compound; space group; case; method; formation energy without structural relaxation [eV]; ΔM_net [μB]
β-CrPO4; Cmcm; neutral P vacancy, P-rich; r²SCAN+U; 14.63; 1